Relaxed structures from a DFT study of Pd substituting for Al at the (112)[1-10] symmetric tilt grain boundary in θ-CuAl2

They can include metastable forms and reference structures, such as a clean host or a free molecule. Learned potentials proposed many of the starting structures, and made any amorphous part.

A periodic cell (Al91Cu46Pd), relaxed in r2SCAN with the first 26 atoms held:
138
Lattice="8.4873 4.8752 0 0 9.7504 0 0 0 24.1337" pbc="T T T"
Cu 2.206 10.492 0.028
Al 5.259 6.214 0.235
Cu 5.397 8.657 0.212
Al 5.373 11.349 0.301
Al 1.018 3.475 0.866
Al 1.043 8.431 1.056
Cu 7.33 7.245 1.544
Cu 3.241 7.186 1.645
Cu 7.439 12.091 1.563
Cu 3.236 2.311 1.651
Al 3.938 4.649 1.85
Al 6.684 4.675 1.794
Al 3.839 9.618 1.832
Al 6.823 9.653 1.849
Cu 1.075 7.252 22.241
Cu 5.279 7.357 22.188
Al 4.603 9.841 22.171
Cu 5.276 12.266 22.185
Cu 1.073 2.346 22.286
Al 7.438 8.477 22.813
Al 7.352 13.242 23.09
Al 3.236 3.047 23.456
Al 3.141 7.976 23.458
Al 8.261 5.855 23.911
Al 8.46 10.733 23.936
Cu 2.489 5.522 24.067
Al 1.087 1.114 2.412
Al 1.13 5.885 2.398
Al 5.322 7.297 3.09
Al 5.345 12.13 3.078
Cu 7.452 6.044 3.747
Al 2.424 3.537 3.833
Cu 3.231 6.006 3.818
Al 2.443 8.409 3.833
Al 8.253 8.432 3.789
Cu 3.224 10.897 3.837
Cu 7.489 10.933 3.802
Al 8.257 13.332 3.775
Al 5.352 4.735 4.468
Al 5.352 9.616 4.47
Al 1.099 1.233 5.228
Al 1.119 6.105 5.234
Al 3.999 2.381 5.913
Cu 3.234 4.812 5.912
Cu 7.48 4.851 5.851
Al 3.998 7.254 5.905
Al 6.715 7.29 5.872
Cu 3.228 9.698 5.908
Cu 7.477 9.736 5.875
Al 6.717 12.177 5.885
Al 1.115 3.577 6.545
Al 1.101 8.455 6.551
Al 5.373 4.917 7.303
Al 5.351 9.79 7.304
Al 8.268 6.155 7.923
Cu 7.505 8.545 7.943
Cu 3.25 3.637 8.019
Al 2.473 6.068 8.007
Cu 3.225 8.482 7.989
Al 2.447 10.954 7.998
Al 8.29 11.047 7.957
Cu 7.48 13.433 7.975
Al 5.39 7.248 8.606
Al 5.376 12.145 8.629
Al 1.114 3.799 9.367
Al 1.121 8.655 9.363
Al 6.753 9.884 9.848
Al 7.032 5.002 10.03
Al 3.98 9.689 9.987
Cu 3.204 2.37 10.112
Al 4.027 4.761 10.116
Cu 3.274 7.226 10.099
Cu 7.436 7.453 10.162
Cu 7.405 12.236 10.208
Al 1.088 6.26 10.931
Al 1.12 1.446 11.032
Al 5.392 6.698 11.367
Al 5.21 11.562 11.388
Pd 0.395 8.937 11.774
Al 0.038 3.942 11.884
Cu 6.009 9.147 12.038
Cu 6.238 4.043 12.086
Al 3.053 8.419 12.236
Cu 3.186 5.977 12.308
Al 3.113 3.278 12.369
Al 7.457 11.229 12.821
Al 7.484 6.143 13.05
Cu 1.026 2.575 13.646
Cu 1.13 7.3 13.651
Cu 5.225 7.429 13.685
Cu 5.236 12.267 13.734
Al 1.673 9.938 13.815
Al 1.728 4.968 13.939
Al 4.717 4.979 13.885
Al 4.44 9.941 13.901
Al 7.332 8.751 14.432
Al 7.419 13.498 14.418
Al 3.128 2.484 15.136
Al 3.153 7.326 15.131
Al 0.232 1.297 15.834
Al 0.214 6.187 15.836
Cu 1.022 8.576 15.81
Cu 0.987 3.697 15.868
Cu 5.273 3.716 15.899
Al 6.044 6.215 15.887
Cu 5.238 8.606 15.867
Al 6.027 11.062 15.88
Al 3.14 5.007 16.536
Al 3.121 9.881 16.517
Al 7.355 8.528 17.277
Al 7.392 13.391 17.267
Al 1.783 2.457 17.928
Cu 1.008 4.903 17.928
Al 1.766 7.338 17.92
Cu 1.008 9.774 17.912
Cu 5.26 4.924 17.967
Al 4.483 7.363 17.959
Cu 5.247 9.804 17.973
Al 4.487 12.237 17.968
Al 7.382 6.18 18.581
Al 7.376 11.046 18.59
Al 3.134 4.847 19.365
Al 3.127 9.723 19.351
Cu 1.003 1.226 20.009
Al 0.203 3.604 19.992
Al 6.038 3.673 20.049
Cu 0.999 6.105 20.008
Al 0.215 8.492 19.994
Cu 5.261 6.14 20.05
Al 6.028 8.557 20.061
Cu 5.258 11.003 20.07
Al 3.127 2.497 20.686
Al 3.13 7.381 20.679
Al 7.384 5.945 21.375
Al 7.394 10.927 21.4
Al 1.724 4.747 21.91
Al 1.756 9.655 21.92
Al 4.545 4.926 22.078

A periodic cell (Al91Cu46Pd), relaxed in r2SCAN with the first 26 atoms held:
138
Lattice="8.4873 4.8752 0 0 9.7504 0 0 0 24.1337" pbc="T T T"
Cu 2.206 10.492 0.028
Al 5.259 6.214 0.235
Cu 5.397 8.657 0.212
Al 5.373 11.349 0.301
Al 1.018 3.475 0.866
Al 1.043 8.431 1.056
Cu 7.33 7.245 1.544
Cu 3.241 7.186 1.645
Cu 7.439 12.091 1.563
Cu 3.236 2.311 1.651
Al 3.938 4.649 1.85
Al 6.684 4.675 1.794
Al 3.839 9.618 1.832
Al 6.823 9.653 1.849
Cu 1.075 7.252 22.241
Cu 5.279 7.357 22.188
Al 4.603 9.841 22.171
Cu 5.276 12.266 22.185
Cu 1.073 2.346 22.286
Al 7.438 8.477 22.813
Al 7.352 13.242 23.09
Al 3.236 3.047 23.456
Al 3.141 7.976 23.458
Al 8.261 5.855 23.911
Al 8.46 10.733 23.936
Cu 2.489 5.522 24.067
Al 1.084 1.114 2.41
Al 1.127 5.886 2.397
Al 5.322 7.3 3.087
Al 5.344 12.131 3.076
Cu 7.448 6.047 3.745
Al 2.42 3.541 3.83
Cu 3.228 6.009 3.813
Al 2.441 8.41 3.828
Al 8.249 8.434 3.791
Cu 3.221 10.902 3.832
Cu 7.485 10.934 3.8
Al 8.255 13.332 3.772
Al 5.348 4.738 4.463
Al 5.349 9.62 4.466
Al 1.094 1.238 5.222
Al 1.114 6.104 5.227
Cu 7.475 4.852 5.845
Al 3.992 2.387 5.906
Cu 3.225 4.819 5.904
Al 3.995 7.259 5.896
Al 6.712 7.29 5.869
Cu 3.227 9.705 5.897
Cu 7.47 9.738 5.875
Al 6.707 12.179 5.88
Al 1.108 3.582 6.543
Al 1.096 8.456 6.515
Al 5.361 4.921 7.293
Al 5.35 9.798 7.303
Al 8.256 6.143 7.931
Cu 7.502 8.537 7.94
Al 8.284 11.049 7.947
Cu 3.239 3.642 8.003
Al 2.459 6.082 7.994
Cu 3.238 8.49 7.975
Al 2.444 10.963 7.988
Cu 7.456 13.439 7.972
Al 5.38 7.246 8.596
Al 5.37 12.156 8.634
Al 1.123 8.631 9.26
Al 1.103 3.77 9.374
Al 6.774 9.885 9.842
Al 3.988 9.719 9.966
Cu 3.211 2.383 10.111
Al 3.903 4.797 10.097
Al 7.104 4.964 10.097
Cu 3.249 7.259 10.109
Cu 7.417 7.426 10.149
Cu 7.427 12.225 10.206
Al 1.083 6.191 10.913
Al 1.122 1.449 11.056
Al 5.408 6.604 11.373
Al 5.235 11.608 11.385
Pd 0.636 8.839 11.661
Al 8.429 8.781 11.904
Cu 5.841 9.124 11.937
Cu 6.534 3.91 12.211
Cu 3.187 5.947 12.326
Al 3.183 8.399 12.287
Al 3.1 3.262 12.375
Al 7.461 11.178 12.875
Al 7.482 6.097 13.13
Cu 1.018 2.547 13.637
Cu 1.155 7.294 13.665
Cu 5.239 7.412 13.686
Cu 5.238 12.254 13.744
Al 4.808 4.944 13.821
Al 1.698 9.913 13.803
Al 1.676 4.946 13.913
Al 4.472 9.945 13.942
Al 7.333 8.733 14.459
Al 7.432 13.454 14.525
Al 3.127 2.47 15.143
Al 3.173 7.3 15.153
Al 0.242 1.275 15.836
Al 0.231 6.173 15.843
Cu 1.048 8.561 15.824
Cu 0.994 3.68 15.869
Cu 5.262 3.709 15.91
Al 6.039 6.193 15.893
Cu 5.251 8.589 15.881
Al 6.045 11.056 15.898
Al 3.141 4.987 16.539
Al 3.131 9.867 16.527
Al 7.363 8.517 17.291
Al 7.391 13.384 17.304
Al 1.785 2.449 17.935
Cu 1.013 4.892 17.933
Al 1.775 7.327 17.93
Cu 1.013 9.766 17.92
Cu 5.258 4.916 17.979
Al 4.489 7.356 17.965
Cu 5.253 9.798 17.981
Al 4.487 12.23 17.976
Al 7.384 6.173 18.59
Al 7.382 11.036 18.597
Al 3.136 4.844 19.371
Al 3.131 9.719 19.358
Cu 1.006 1.222 20.013
Al 0.207 3.598 19.996
Cu 1.001 6.1 20.012
Al 0.218 8.486 20.001
Al 6.039 3.67 20.056
Cu 5.262 6.139 20.056
Al 6.033 8.553 20.065
Cu 5.261 10.999 20.075
Al 3.128 2.493 20.69
Al 3.13 7.378 20.683
Al 7.386 5.944 21.378
Al 7.395 10.926 21.403
Al 1.726 4.746 21.912
Al 1.754 9.653 21.924
Al 4.543 4.926 22.08

A periodic cell (Al91Cu46Pd), relaxed in r2SCAN with the first 26 atoms held:
138
Lattice="8.4873 4.8752 0 0 9.7504 0 0 0 24.1337" pbc="T T T"
Cu 2.206 10.492 0.028
Al 5.259 6.214 0.235
Cu 5.397 8.657 0.212
Al 5.373 11.349 0.301
Al 1.018 3.475 0.866
Al 1.043 8.431 1.056
Cu 7.33 7.245 1.544
Cu 3.241 7.186 1.645
Cu 7.439 12.091 1.563
Cu 3.236 2.311 1.651
Al 3.938 4.649 1.85
Al 6.684 4.675 1.794
Al 3.839 9.618 1.832
Al 6.823 9.653 1.849
Cu 1.075 7.252 22.241
Cu 5.279 7.357 22.188
Al 4.603 9.841 22.171
Cu 5.276 12.266 22.185
Cu 1.073 2.346 22.286
Al 7.438 8.477 22.813
Al 7.352 13.242 23.09
Al 3.236 3.047 23.456
Al 3.141 7.976 23.458
Al 8.261 5.855 23.911
Al 8.46 10.733 23.936
Cu 2.489 5.522 24.067
Al 1.087 1.108 2.409
Al 1.136 5.884 2.391
Al 5.324 7.302 3.091
Al 5.347 12.136 3.077
Cu 7.451 6.048 3.744
Al 2.427 3.548 3.833
Cu 3.233 6.021 3.811
Al 2.442 8.422 3.834
Al 8.256 8.434 3.784
Cu 3.225 10.906 3.834
Cu 7.497 10.94 3.792
Al 8.259 13.339 3.77
Al 5.352 4.746 4.465
Al 5.354 9.625 4.469
Al 1.1 1.241 5.22
Al 1.119 6.125 5.229
Cu 7.482 4.857 5.848
Al 4.003 2.413 5.897
Cu 3.231 4.854 5.904
Al 3.994 7.282 5.905
Al 6.708 7.293 5.86
Cu 3.228 9.721 5.91
Cu 7.486 9.73 5.854
Al 6.715 12.174 5.867
Al 1.118 3.595 6.54
Al 1.111 8.47 6.565
Al 5.37 4.938 7.293
Al 5.363 9.808 7.294
Al 8.279 6.138 7.926
Cu 7.493 8.551 7.934
Cu 7.488 13.417 7.95
Cu 3.24 3.684 7.985
Al 2.453 6.133 8.011
Cu 3.226 8.545 8.003
Al 2.472 10.99 7.994
Al 8.24 10.987 7.961
Al 5.36 7.303 8.586
Al 5.363 12.157 8.582
Al 1.129 3.827 9.364
Al 1.088 8.657 9.396
Al 6.734 5.015 9.882
Al 4.012 4.979 10.028
Al 6.642 9.792 9.958
Cu 3.222 2.485 10.056
Cu 3.212 7.379 10.148
Cu 7.537 7.38 10.078
Al 3.926 9.796 10.118
Cu 7.475 12.169 10.081
Al 1.113 1.273 10.886
Al 1.117 6.201 10.922
Al 5.441 7.322 11.309
Al 5.376 11.874 11.322
Al 8.414 8.78 11.853
Al 8.225 13.606 11.886
Cu 5.666 4.692 12.068
Al 3.067 3.664 12.215
Cu 3.266 6.111 12.318
Pd 3.203 10.995 12.44
Al 3.299 8.514 12.494
Al 7.433 6.262 12.971
Al 7.457 11.086 13.025
Cu 5.348 9.824 13.482
Cu 1.041 2.589 13.59
Cu 1.084 7.44 13.56
Cu 5.238 7.297 13.716
Al 1.404 9.895 13.747
Cu 5.279 12.402 13.667
Al 1.553 5.053 13.863
Al 4.382 4.997 14.185
Al 7.339 8.646 14.488
Al 7.335 13.593 14.527
Al 3.136 2.405 15.032
Al 3.114 7.305 15.179
Cu 0.986 3.695 15.839
Cu 1.02 8.583 15.823
Cu 5.194 8.586 15.828
Al 5.946 11.004 15.764
Al 0.239 1.309 15.868
Cu 5.259 3.649 15.941
Al 0.17 6.206 15.882
Al 6.067 6.195 15.929
Al 3.12 9.892 16.513
Al 3.096 4.956 16.582
Al 7.347 8.524 17.274
Al 7.381 13.386 17.318
Al 1.779 2.454 17.93
Cu 0.997 4.888 17.933
Al 1.757 7.338 17.932
Cu 1.007 9.772 17.93
Cu 5.247 9.786 17.949
Cu 5.243 4.912 17.981
Al 4.48 7.355 17.956
Al 4.484 12.212 17.985
Al 7.375 6.176 18.594
Al 7.367 11.032 18.59
Al 3.127 9.718 19.339
Al 3.13 4.835 19.389
Cu 1 1.224 20.021
Al 0.197 3.597 19.992
Cu 1.003 6.096 20.013
Al 0.214 8.484 20.003
Al 6.018 8.547 20.049
Al 6.038 3.667 20.056
Cu 5.252 6.135 20.059
Cu 5.258 10.99 20.065
Al 3.128 2.483 20.695
Al 3.13 7.381 20.686
Al 7.378 5.946 21.379
Al 7.394 10.93 21.398
Al 1.719 4.742 21.915
Al 1.752 9.653 21.924
Al 4.551 4.923 22.086

A periodic cell (Al91Cu46Pd), relaxed in r2SCAN with the first 26 atoms held:
138
Lattice="8.4873 4.8752 0 0 9.7504 0 0 0 24.1337" pbc="T T T"
Cu 2.206 10.492 0.028
Al 5.259 6.214 0.235
Cu 5.397 8.657 0.212
Al 5.373 11.349 0.301
Al 1.018 3.475 0.866
Al 1.043 8.431 1.056
Cu 7.33 7.245 1.544
Cu 3.241 7.186 1.645
Cu 7.439 12.091 1.563
Cu 3.236 2.311 1.651
Al 3.938 4.649 1.85
Al 6.684 4.675 1.794
Al 3.839 9.618 1.832
Al 6.823 9.653 1.849
Cu 1.075 7.252 22.241
Cu 5.279 7.357 22.188
Al 4.603 9.841 22.171
Cu 5.276 12.266 22.185
Cu 1.073 2.346 22.286
Al 7.438 8.477 22.813
Al 7.352 13.242 23.09
Al 3.236 3.047 23.456
Al 3.141 7.976 23.458
Al 8.261 5.855 23.911
Al 8.46 10.733 23.936
Cu 2.489 5.522 24.067
Al 1.083 1.115 2.409
Al 1.126 5.886 2.397
Al 5.321 7.301 3.086
Al 5.343 12.132 3.075
Cu 7.447 6.048 3.744
Al 2.418 3.542 3.828
Cu 3.227 6.01 3.811
Al 2.44 8.412 3.825
Al 8.247 8.435 3.792
Cu 3.22 10.905 3.829
Cu 7.483 10.934 3.799
Al 8.253 13.332 3.77
Al 5.345 4.74 4.462
Al 5.348 9.621 4.465
Al 1.091 1.242 5.22
Al 1.111 6.103 5.224
Cu 7.471 4.854 5.843
Al 3.989 2.39 5.905
Cu 3.221 4.822 5.902
Al 3.993 7.262 5.892
Al 6.708 7.29 5.867
Cu 3.225 9.709 5.892
Cu 7.467 9.738 5.875
Al 6.703 12.18 5.877
Al 1.105 3.584 6.544
Al 1.092 8.458 6.497
Al 5.354 4.925 7.29
Al 5.348 9.803 7.302
Al 8.25 6.139 7.934
Cu 7.497 8.533 7.94
Al 8.278 11.049 7.942
Cu 3.236 3.646 8.001
Al 2.45 6.089 7.986
Cu 3.24 8.495 7.968
Al 2.442 10.969 7.984
Cu 7.442 13.444 7.971
Al 5.368 7.25 8.593
Al 5.366 12.16 8.636
Al 1.118 8.618 9.217
Al 1.097 3.756 9.375
Al 6.777 9.883 9.841
Al 3.979 9.729 9.965
Cu 3.215 2.388 10.114
Al 3.839 4.814 10.101
Al 7.147 4.951 10.13
Cu 3.221 7.277 10.117
Cu 7.411 7.413 10.143
Cu 7.437 12.218 10.201
Al 1.075 6.161 10.921
Al 1.129 1.446 11.068
Al 5.404 6.581 11.363
Al 5.251 11.617 11.386
Pd 0.727 8.8 11.617
Al 8.394 8.759 11.91
Cu 5.8 9.11 11.907
Cu 6.639 3.853 12.246
Cu 3.192 5.936 12.344
Al 3.221 8.389 12.308
Al 3.103 3.256 12.383
Al 7.457 11.14 12.923
Al 7.479 6.084 13.145
Cu 1.02 2.531 13.633
Cu 1.155 7.296 13.671
Cu 5.246 7.4 13.684
Cu 5.242 12.25 13.747
Al 4.853 4.929 13.795
Al 1.705 9.901 13.799
Al 1.636 4.938 13.889
Al 4.486 9.942 13.952
Al 7.337 8.711 14.477
Al 7.433 13.445 14.566
Al 3.129 2.461 15.149
Al 3.178 7.288 15.156
Al 0.246 1.267 15.838
Al 0.239 6.166 15.849
Cu 1.056 8.555 15.831
Cu 1 3.674 15.868
Cu 5.258 3.706 15.913
Al 6.038 6.183 15.895
Cu 5.255 8.58 15.885
Al 6.052 11.051 15.904
Al 3.141 4.98 16.541
Al 3.135 9.859 16.53
Al 7.367 8.511 17.297
Al 7.39 13.381 17.321
Al 1.785 2.445 17.937
Cu 1.015 4.887 17.935
Al 1.779 7.323 17.935
Cu 1.016 9.762 17.924
Cu 5.258 4.912 17.984
Al 4.491 7.352 17.967
Cu 5.256 9.794 17.983
Al 4.487 12.226 17.979
Al 7.385 6.169 18.594
Al 7.384 11.03 18.601
Al 3.137 4.842 19.373
Al 3.133 9.717 19.361
Cu 1.008 1.22 20.015
Al 0.21 3.595 19.998
Cu 1.002 6.098 20.014
Al 0.219 8.484 20.004
Al 6.04 3.669 20.059
Cu 5.264 6.137 20.058
Al 6.035 8.551 20.067
Cu 5.262 10.998 20.076
Al 3.129 2.491 20.692
Al 3.131 7.376 20.685
Al 7.387 5.945 21.38
Al 7.396 10.926 21.404
Al 1.727 4.746 21.913
Al 1.754 9.652 21.926
Al 4.542 4.926 22.082

A periodic cell (Al91Cu46Pd), relaxed in r2SCAN with the first 26 atoms held:
138
Lattice="8.4873 4.8752 0 0 9.7504 0 0 0 24.1337" pbc="T T T"
Cu 2.206 10.492 0.028
Al 5.259 6.214 0.235
Cu 5.397 8.657 0.212
Al 5.373 11.349 0.301
Al 1.018 3.475 0.866
Al 1.043 8.431 1.056
Cu 7.33 7.245 1.544
Cu 3.241 7.186 1.645
Cu 7.439 12.091 1.563
Cu 3.236 2.311 1.651
Al 3.938 4.649 1.85
Al 6.684 4.675 1.794
Al 3.839 9.618 1.832
Al 6.823 9.653 1.849
Cu 1.075 7.252 22.241
Cu 5.279 7.357 22.188
Al 4.603 9.841 22.171
Cu 5.276 12.266 22.185
Cu 1.073 2.346 22.286
Al 7.438 8.477 22.813
Al 7.352 13.242 23.09
Al 3.236 3.047 23.456
Al 3.141 7.976 23.458
Al 8.261 5.855 23.911
Al 8.46 10.733 23.936
Cu 2.489 5.522 24.067
Al 1.089 1.112 2.411
Al 1.131 5.884 2.395
Al 5.323 7.287 3.092
Al 5.349 12.124 3.079
Cu 7.455 6.036 3.744
Al 2.426 3.529 3.834
Cu 3.23 5.999 3.818
Al 2.445 8.402 3.833
Al 8.253 8.422 3.789
Cu 3.228 10.889 3.837
Cu 7.495 10.924 3.8
Al 8.258 13.324 3.768
Al 5.353 4.732 4.463
Al 5.357 9.605 4.474
Al 1.105 1.218 5.223
Al 1.119 6.088 5.233
Cu 7.482 4.84 5.846
Al 4.006 2.371 5.91
Cu 3.231 4.8 5.914
Al 4 7.239 5.906
Al 6.718 7.272 5.875
Cu 3.239 9.682 5.907
Cu 7.481 9.708 5.872
Al 6.715 12.151 5.867
Al 1.114 8.441 6.537
Al 1.118 3.559 6.552
Al 5.361 4.898 7.284
Al 5.362 9.76 7.311
Al 8.295 6.125 7.923
Al 8.293 11.005 7.944
Cu 7.497 13.386 7.932
Cu 3.247 3.611 8.021
Al 2.471 6.05 8.012
Cu 3.225 8.469 7.989
Cu 7.5 8.515 7.954
Al 2.469 10.941 7.994
Al 5.36 7.233 8.634
Al 5.366 12.106 8.621
Al 1.117 3.722 9.375
Al 1.115 8.672 9.368
Al 6.749 4.967 9.829
Al 6.805 9.849 9.886
Al 3.963 9.689 10.003
Cu 3.226 2.346 10.132
Al 3.941 4.779 10.124
Cu 3.228 7.246 10.12
Cu 7.446 7.358 10.127
Cu 7.422 12.257 10.154
Al 1.044 6.18 10.907
Al 1.163 1.345 11.037
Al 5.39 6.68 11.405
Al 5.3 11.521 11.416
Al 0.013 3.837 11.899
Al 0.059 8.78 11.857
Cu 6.039 4.108 11.958
Cu 6.038 9.102 12.078
Cu 3.153 6.017 12.315
Al 3.125 8.454 12.259
Al 3.179 3.294 12.373
Pd 7.546 6.198 12.709
Al 7.42 11.057 13.195
Cu 1.09 7.391 13.583
Cu 1.149 2.574 13.66
Cu 5.13 7.445 13.709
Cu 5.269 12.314 13.745
Al 1.697 9.962 13.818
Al 1.636 4.989 13.864
Al 4.65 5.021 13.919
Al 4.495 9.977 13.92
Al 7.343 8.456 14.428
Al 7.348 13.794 14.37
Al 3.1 7.342 15.149
Al 3.158 2.5 15.158
Al 0.223 1.332 15.836
Al 0.24 6.207 15.843
Cu 0.98 8.616 15.784
Cu 0.999 3.716 15.856
Cu 5.271 3.754 15.901
Al 6.02 6.237 15.919
Cu 5.232 8.617 15.877
Al 6.055 11.09 15.89
Al 3.125 5.025 16.537
Al 3.12 9.888 16.52
Al 7.362 8.545 17.268
Al 7.385 13.428 17.251
Al 1.78 2.475 17.933
Cu 1.003 4.917 17.926
Al 1.754 7.365 17.907
Cu 1.009 9.797 17.909
Cu 5.247 4.942 17.982
Al 4.468 7.383 17.974
Cu 5.251 9.82 17.968
Al 4.494 12.256 17.962
Al 7.378 6.198 18.584
Al 7.376 11.073 18.588
Al 3.128 4.854 19.369
Al 3.125 9.729 19.352
Cu 1.002 1.238 20.012
Al 0.198 3.618 19.987
Al 6.039 3.68 20.049
Cu 0.999 6.117 20.005
Al 0.215 8.504 19.988
Cu 5.256 6.151 20.057
Al 6.024 8.568 20.062
Cu 5.259 11.011 20.066
Al 3.126 2.502 20.686
Al 3.129 7.392 20.683
Al 7.383 5.941 21.376
Al 7.395 10.927 21.398
Al 1.72 4.749 21.91
Al 1.756 9.657 21.919
Al 4.545 4.927 22.081

A periodic cell (Al91Cu46Pd), relaxed in r2SCAN with the first 26 atoms held:
138
Lattice="8.4873 4.8752 0 0 9.7504 0 0 0 24.1337" pbc="T T T"
Cu 2.206 10.492 0.028
Al 5.259 6.214 0.235
Cu 5.397 8.657 0.212
Al 5.373 11.349 0.301
Al 1.018 3.475 0.866
Al 1.043 8.431 1.056
Cu 7.33 7.245 1.544
Cu 3.241 7.186 1.645
Cu 7.439 12.091 1.563
Cu 3.236 2.311 1.651
Al 3.938 4.649 1.85
Al 6.684 4.675 1.794
Al 3.839 9.618 1.832
Al 6.823 9.653 1.849
Cu 1.075 7.252 22.241
Cu 5.279 7.357 22.188
Al 4.603 9.841 22.171
Cu 5.276 12.266 22.185
Cu 1.073 2.346 22.286
Al 7.438 8.477 22.813
Al 7.352 13.242 23.09
Al 3.236 3.047 23.456
Al 3.141 7.976 23.458
Al 8.261 5.855 23.911
Al 8.46 10.733 23.936
Cu 2.489 5.522 24.067
Al 1.079 1.112 2.408
Al 1.121 5.884 2.398
Al 5.32 7.284 3.098
Al 5.341 12.126 3.078
Cu 7.447 6.03 3.749
Al 2.414 3.532 3.828
Cu 3.222 5.999 3.813
Al 2.433 8.403 3.818
Al 8.242 8.419 3.798
Cu 3.213 10.895 3.83
Cu 7.474 10.925 3.81
Al 8.246 13.322 3.78
Al 5.349 4.727 4.471
Al 5.339 9.608 4.467
Al 1.089 1.22 5.221
Al 1.104 6.087 5.228
Al 3.96 2.368 5.918
Cu 3.226 4.807 5.902
Cu 7.47 4.836 5.865
Al 3.996 7.244 5.877
Al 6.721 7.265 5.887
Cu 3.209 9.691 5.889
Cu 7.457 9.709 5.877
Al 6.681 12.152 5.897
Al 1.104 3.564 6.536
Al 1.088 8.437 6.53
Al 5.355 4.942 7.304
Al 5.327 9.762 7.282
Al 8.337 6.127 7.944
Cu 3.19 8.409 7.917
Cu 3.232 3.643 7.996
Al 2.428 6.054 7.985
Cu 7.497 8.509 7.958
Al 8.251 11.011 7.951
Cu 7.471 13.393 7.97
Al 2.553 10.917 8.077
Al 5.35 7.299 8.661
Al 5.325 12.132 8.658
Al 1.1 3.777 9.339
Al 1.151 8.707 9.324
Pd 4.255 9.798 9.833
Al 6.748 5.002 9.856
Al 6.813 9.862 9.896
Cu 3.182 2.505 10.139
Al 3.896 4.844 10.127
Cu 3.212 7.252 10.079
Cu 7.449 7.379 10.192
Cu 7.412 12.286 10.236
Al 1.087 6.206 10.851
Al 1.171 1.394 10.977
Al 5.352 6.691 11.384
Al 5.165 11.492 11.426
Al 0.22 8.816 11.827
Al 0.071 3.906 11.871
Cu 6.244 4.104 12.045
Al 3.354 8.718 12.032
Cu 6.071 9.1 12.065
Al 3.134 3.321 12.388
Cu 3.133 6.24 12.395
Al 7.449 11.199 12.877
Al 7.464 6.235 13.05
Cu 1.067 2.57 13.646
Cu 1.121 7.418 13.593
Cu 5.245 7.462 13.705
Cu 5.253 12.338 13.724
Al 1.822 9.963 13.809
Al 1.671 5.024 13.878
Al 4.68 5.042 13.869
Al 4.556 9.997 13.953
Al 7.404 13.551 14.448
Al 7.363 8.761 14.456
Al 3.161 7.358 15.085
Al 3.149 2.531 15.159
Al 0.255 1.329 15.808
Al 0.245 6.228 15.836
Cu 1.047 8.616 15.781
Cu 1.01 3.744 15.853
Cu 5.271 3.77 15.892
Al 6.065 6.243 15.882
Cu 5.263 8.634 15.884
Al 6.073 11.123 15.905
Al 3.145 5.061 16.526
Al 3.144 9.908 16.514
Al 7.381 8.552 17.284
Al 7.402 13.427 17.267
Al 1.787 2.488 17.925
Cu 1.021 4.933 17.929
Al 1.782 7.367 17.913
Cu 1.023 9.801 17.893
Cu 5.267 4.954 17.968
Al 4.496 7.389 17.96
Cu 5.261 9.835 17.972
Al 4.495 12.272 17.963
Al 7.393 6.203 18.58
Al 7.389 11.08 18.591
Al 3.143 4.862 19.364
Al 3.134 9.731 19.352
Cu 1.014 1.24 20.003
Al 0.21 3.621 19.986
Al 6.044 3.688 20.049
Cu 1.01 6.123 20.009
Cu 5.268 6.157 20.05
Al 0.224 8.509 19.985
Al 6.033 8.573 20.065
Cu 5.262 11.018 20.068
Al 3.129 2.508 20.688
Al 3.136 7.396 20.685
Al 7.392 5.942 21.37
Al 7.399 10.928 21.397
Al 1.732 4.751 21.906
Al 1.757 9.659 21.919
Al 4.549 4.929 22.076
